crystal; symmetry; method; stiffness coefficient c46 [GPa]
V4Mn3CaO12; C2/m, monoclinic; r²SCAN+U; -2.1